DFT results

According to a fit to the RPA's screening (on r²SCAN's bands), ordered Ba0.5Ca0.5Ga2O4 (#44) has an inverse range of the screening of 1.38 Å⁻¹.

At the a fit to the RPA's screening (on r²SCAN's bands) level, Ba2Sc2O5 (#46) shows an inverse range of the screening of 1.37 Å⁻¹.

According to a fit to the RPA's screening (on r²SCAN's bands), Cd3SiO5 (#129) has an inverse range of the screening of 1.40 Å⁻¹.

According to a fit to the RPA's screening (on r²SCAN's bands), CBrF3 (Cmc21) has an inverse range of the screening of 1.32 Å⁻¹.

According to a fit to the RPA's screening (on r²SCAN's bands), ScMoO4 (#2) has an inverse range of the screening of 1.42 Å⁻¹.

According to a fit to the RPA's screening (on r²SCAN's bands), BeSiP2 (#122) has an inverse range of the screening of 1.28 Å⁻¹.

According to a fit to the RPA's screening (on r²SCAN's bands), AgMgCdInTe4 (#82) has an inverse range of the screening of 1.12 Å⁻¹.

According to a fit to the RPA's screening (on r²SCAN's bands), MgZn2S3 (Cmc21) has an inverse range of the screening of 1.24 Å⁻¹.

According to a fit to the RPA's screening (on r²SCAN's bands), Ga2Se3 (P21/m) has an inverse range of the screening of 1.18 Å⁻¹.

At the a fit to the RPA's screening (on r²SCAN's bands) level, Bi2Mg4O9 (#165) shows an inverse range of the screening of 1.37 Å⁻¹.

At the a fit to the RPA's screening (on r²SCAN's bands) level, cubic PbHfO3 shows an inverse range of the screening of 1.38 Å⁻¹.

At the a fit to the RPA's screening (on r²SCAN's bands) level, AgScSe2 (P-3m1) shows an inverse range of the screening of 1.30 Å⁻¹.

At the a fit to the RPA's screening (on r²SCAN's bands) level, ordered Ga0.5Al0.5Sb (#160) shows an inverse range of the screening of 1.14 Å⁻¹.

According to a fit to the RPA's screening (on r²SCAN's bands), BaBi2O4 (#12) has an inverse range of the screening of 1.22 Å⁻¹.

According to a fit to the RPA's screening (on r²SCAN's bands), Ag2SiS3 (P21/c) has an inverse range of the screening of 1.27 Å⁻¹.

At the a fit to the RPA's screening (on r²SCAN's bands) level, BaZrTeO6 (#163) shows an inverse range of the screening of 1.35 Å⁻¹.

According to a fit to the RPA's screening (on r²SCAN's bands), HfO2 (Pbcn) has an inverse range of the screening of 1.47 Å⁻¹.

According to a fit to the RPA's screening (on r²SCAN's bands), GeSi2Se6 (Ibam) has an inverse range of the screening of 1.16 Å⁻¹.

According to a fit to the RPA's screening (on r²SCAN's bands), orthorhombic inverse perovskite Ca3GeO (#62) has an inverse range of the screening of 1.21 Å⁻¹.

At the a fit to the RPA's screening (on r²SCAN's bands) level, In3AlN4 (Pmn21) shows an inverse range of the screening of 1.33 Å⁻¹.

At the a fit to the RPA's screening (on r²SCAN's bands) level, AgZn3InS5 (P21) shows an inverse range of the screening of 1.25 Å⁻¹.

According to a fit to the RPA's screening (on r²SCAN's bands), Hf3SnO8 (#3) has an inverse range of the screening of 1.46 Å⁻¹.

At the a fit to the RPA's screening (on r²SCAN's bands) level, BiInS3 (#11) shows an inverse range of the screening of 1.22 Å⁻¹.

At the a fit to the RPA's screening (on r²SCAN's bands) level, cubic SrZrO3 (Pm-3m) shows an inverse range of the screening of 1.41 Å⁻¹.

At the a fit to the RPA's screening (on r²SCAN's bands) level, Mg2ZnS3 (#9) shows an inverse range of the screening of 1.22 Å⁻¹.

According to a fit to the RPA's screening (on r²SCAN's bands), zinc-blende ZnS has an inverse range of the screening of 1.28 Å⁻¹.

According to a fit to the RPA's screening (on r²SCAN's bands), Pb6(BAs4O16)(AsO4) (#81) has an inverse range of the screening of 1.27 Å⁻¹.

According to a fit to the RPA's screening (on r²SCAN's bands), ordered CdTe0.25Se0.75 (#121) has an inverse range of the screening of 1.16 Å⁻¹.

According to a fit to the RPA's screening (on r²SCAN's bands), AgSbSe (#62) has an inverse range of the screening of 1.15 Å⁻¹.

At the a fit to the RPA's screening (on r²SCAN's bands) level, brownmillerite-type Sr2In2O5 shows an inverse range of the screening of 1.35 Å⁻¹.

At the a fit to the RPA's screening (on r²SCAN's bands) level, ZnBe2Te3 (#9) shows an inverse range of the screening of 1.20 Å⁻¹.

At the a fit to the RPA's screening (on r²SCAN's bands) level, pseudobrookite Sc2TiO5 shows an inverse range of the screening of 1.38 Å⁻¹.